- rhombohedral ordered PbZr₀.₅Ti₀.₅O₃ (space group R3m, no. 160), chromium on the lead site, 3a site, CN = 9 (O), d_avg = 2.77 Å: r²SCAN Cr–O nearest-neighbour bond length for charge 0 1.99 Å, Δr(Cr) from the lattice site, q = 0 1.33 Å, Cr–O nearest-neighbour bond length for charge -1 2.00 Å, Δr(Cr) from the lattice site, q = -1 1.37 Å
- amorphous La2O3, reaction La-O + NH3 → La-NH2 + H-O of one molecule with one La-O bond, at one 2.46 Å bond picked as typical, with the attacked La bonded to 7 O, and the leaving O to 4 La at angles of 104°, 106° and 135° to the bond: transition-state theory on r2SCAN+rVV10 (remark: not checked against measurements; a learned potential made the glass; other bonds change too; may be several orders of magnitude too high; the search is unsure in glasses with a metal; includes the molecule's move from another atom, where it may react more easily; the attacked bond doesn't fully break; no tunnelling or back reaction) log10 of the first-order rate constant in s⁻¹ at 25 °C for a molecule adjacent to the bond -4.3
- 4H-SiC (space group P6₃mc, no. 186), defect pair of phosphorus on the carbon site and magnesium on the silicon site, 4H polytype, charge 0, Cs but nearly C3v symmetry, local vibrational mode: the 4th highest of 4, mostly of atoms other than the defect's Mg, in a phonon gap: r²SCAN (remark: its lab check passed, but had no case like this) ²⁴Mg → ²⁶Mg isotope shift of the harmonic frequency (defect Mg atom substituted) -1.3 cm⁻¹
- wurtzite AlN (space group P63mc), Ge on Al's site next to Ti on Al's site, in its lowest form at each charge: DD-r2SCAN (remark: the pair may not be bound; not checked against measurements) algebraically smallest eigenvalue of Pij, the elastic dipole tensor, in the +2 charge state with EF at the valence-band edge (positive if the crystal expands) -1.3 eV, middle of the three eigenvalues of the elastic dipole P, charge state q = +2, Fermi level pinned at the VBM, P > 0 for expansion -0.3 eV, most positive principal value of the elastic dipole tensor for charge state +2, Fermi level pinned at the VBM (positive for an expansive defect) 14.8 eV
- Co(Me-amd)2 adsorbed on Co/Si-terminated CoSi2(110), Me-amd: N,N'-dimethylacetamidinate: RPBE//rev-vdW-DF2 (remark: the same calculation in rev-vdW-DF2 missed its lab check) chemisorption or physisorption energy (negative if bound) -0.51 eV, formation energy relative to Co(s), CH₄(g), NH₃(g) and H₂(g) 11.74 eV
- reaction Ru(C2H5)Cp(CO)2* → Ru(C2H5)(CO)2* + (Cp)* on Ru(10-15) precovered with 1.8 (Cp) per nm², surface cell area 1.69 nm²: harmonic transition-state theory on rev-vdW-DF2 (remark: this method missed its lab check on clean surfaces' barriers; the barrier may be far too high, as the path may not begin at the reactant's lowest pose; DFT didn't follow the whole path; may be too fast, as any rise to the separated fragments isn't counted) log10 of the forward rate constant in s⁻¹ at 200 °C -1.8, log10 of the forward rate constant in s⁻¹ at 300 °C 0.5, log10 of the forward rate constant in s⁻¹ at 400 °C 2.1, log10 γ (reaction probability per gas-phase collision with the surface, no blocking by the layer, 300 °C) 0.0
- Ru2Al3 (space group I4/mmm), Fe on Ru's site: RPBE on r2SCAN geometries (remark: not checked against measurements) solution energy of Fe relative to bulk Fe and bulk Ru 1.22 eV
- LaAlO₃ glass, reaction La-O + CH3OH → La-OCH3 + H-O of one molecule with one La-O bond, attack at the La of one LaO7 unit, on a typical 2.33 Å bond whose leaving O is linked to 1 Al and 2 La at 98° and 131° to it: r2SCAN+rVV10 (remark: this method missed its lab check on reaction energies; a learned potential made the glass; other bonds change too; the search is unsure in glasses with a metal; the attacked bond doesn't fully break; includes a lasting rearrangement of the glass) net reaction energy E_rxn (reference: molecule in vacuum and empty glass matrix, negative values favorable) 1.11 eV
- a-HfO₂ (6.7 OH/nm²), Cl atom (bonded to W, and to Hf of the surface) of intact adsorbed WCl6, areal coverage of 0.84 per square nanometer: r2SCAN ΔSCF on r2SCAN+rVV10 geometries (remark: its lab check passed, but had no case like this; one small patch, and a learned potential made the glass; at best metastable, as a reacted form is lower; a bond of the surface opens) Cl 2p3/2 binding energy (referenced to the vacuum level of the adsorbate-free surface, calibrated to one measured line) 202.45 eV
- amorphous In-Ga-Zn oxide (In:Ga:Zn = 5:1:3), O atom (bonded to 2 In, 1 Ga and 1 Zn; to 1 In, 1 Ga and 1 Zn without the defect; 2.19 Å from the defect) at an O vacancy (charge +2; the missing O was bonded to 2 In and 2 Zn; nearest metals In at 2.3 Å, In at 2.5 Å, Zn at 2.5 Å, Zn at 2.7 Å and Zn at 2.8 Å): HSE06 on r2SCAN geometries (remark: such values missed their lab check; a learned potential made the glass; includes a lasting rearrangement of the glass) oxygen-17 quadrupolar coupling C_Q 3.40 MHz
- a-SiO₂ (4.1 OH/nm²), etch step (*O)2SiF2 + SF4(g) → (*O)SiF3 + *OSF3 (SF4 breaking the Si-O back bond; once the site has reacted with 1 HF), at the Si atom initially bonded to two F (1.57, 1.58 Å) and two O (1.59, 1.61 Å), 1.61 Å bond cleaved, 1.45 nm² surface cell: transition-state theory on HSE06-D3(BJ)//r2SCAN+rVV10 with a ωB97M-V cluster correction (remark: r2SCAN+rVV10 missed its lab check on barriers; a higher saddle may lie on the way; a lower path may exist; one patch of a glass that a learned potential made; one site of one small amorphous model; the surface is metastable, as it has a lower form) log10 of the forward rate per vacant site (s⁻¹) from the gas at a reactant partial pressure of 1 Torr and 25 °C -3.5, log10 of the forward rate per vacant site (s⁻¹) from the gas at a reactant partial pressure of 1 Torr and 250 °C -1.9, log10 of the forward rate per vacant site (s⁻¹) from the gas at a reactant partial pressure of 1 Torr and 600 °C -0.8, log10 of the rate constant in s⁻¹ for reaction from the adsorbed state at 25 °C -1.3, log10 of the rate constant in s⁻¹ for reaction from the adsorbed state at 250 °C 4.0, log10 of the rate constant in s⁻¹ for reaction from the adsorbed state at 600 °C 6.9
- F-43m InSb host with oxygen incorporated at 3.12% of the antimony lattice positions (4.5×10²⁰ cm⁻³), periodic impurity array (q = 0), undoped r2SCAN+rVV10 latt. params., w/o SOC: TASK on r2SCAN geometries (remark: not checked against measurements; its carriers are neither clearly free nor bound) doped-to-undoped conduction band velocity ratio at the filling level for one electron per dopant, corrected for supercell band folding 0.73, unfolded CB spectral weight at EF assuming 1 e⁻ per dopant 58 %, O-projected weight of the conduction band at the EF expected for one electron per dopant 2.0 %, fraction of the conduction band on the replaced host atom prior to doping, at the filling level for one electron per dopant 1.6 %